HISS predicts that a normal Ge–Ge bond with one extra O near the interface of Ge(001) with nitrided GeO2 (located in Ge, interface 2 at a distance of 1.1 Å) (remark: one site in one model; shallow levels aren't counted; the defect moves or rebonds away from this site) has a single stable charge state over the full range of EF in the Ge gap of 0.00 e.